First-principles data

compound; space group; functional; V/N [Å³/atom]
tungsten indium oxide (WInO4); C2/m, No. 12; r2SCAN; 11.9
Ba-Ca-La compound Ba10CaLa; I4/mmm, No. 139; r²SCAN+SOC; 59.8